Computed values

the prereaction complex for gas-phase formation of MoO(OSi(OSiH₃)₃)F₃ and HF from MoOF₄ and Si(OH)(OSiH₃)₃ (singlet; second reactant: a molecular model of a lone silanol; surface modeled: silica) was studied in ωB97X-D3(BJ), where its Mo-F distance (bond that the reaction breaks) equals 1.85 Å, its Mo-F Mayer bond order (bond that the reaction breaks) equals 0.90, its H-O distance (bond that the reaction breaks) equals 0.96 Å, its H-O Mayer bond order (bond that the reaction breaks) equals 0.90, its Mo-O distance (bond that the reaction forms) equals 2.36 Å and its Mo-O Mayer bond order (bond that the reaction forms) equals 0.24.